Computed values

[r²SCAN] InAlP2 in space group P-4m2 doped to 1.4×10²¹ cm⁻³ with Se on the P sublattice (6.25% of sites), ordered alloy, periodically repeated neutral dopants, lattice constants fixed at the undoped r2SCAN values, no SOC (remark: not checked against measurements): energy of the conduction valley at 0.21 along Γ→Z above the CBM, undoped host = 0.133 eV, variation with doping of E_c − E_CBM for the valley at 0.21 of the way from Γ to Z = -0.011 eV, energy of the conduction valley at R relative to the band edge in the undoped host = 0.264 eV, doping-induced change in the R conduction-valley energy relative to the CBM = -0.039 eV
[TASK on r2SCAN geometries] InAlP2 (P-4m2) with C on 1.56% of the P sites (3.4×10²⁰ cm⁻³), ordered alloy, periodic array of neutral dopants, at the undoped r2SCAN lattice, no spin-orbit coupling (remark: not checked against measurements): energy of the conduction valley at 0.21 along Γ→Z above the CBM, undoped host = 0.113 eV, variation with doping of E_c − E_CBM for the valley at 0.21 of the way from Γ to Z = -0.015 eV, energy of the conduction valley at R relative to the band edge in the undoped host = 0.117 eV, doping-induced change in the R conduction-valley energy relative to the CBM = -0.018 eV